DFT results

Sn3Mg4Ba2Ge [#115], neutral vacant Sn site (5-fold site), 30 atoms per supercell, pure elements as reference; r2SCAN+rVV10 (remark: doubtful: it includes the strain energy of another functional's geometry); energy of formation: 2.11 eV
ReSeTe, neutral Te-on-Se antisite defect (site 2 of 2) in a sheet, 36 atoms per supercell, pure elements as reference; DFT (PBEsol); energy of formation: 0.51 eV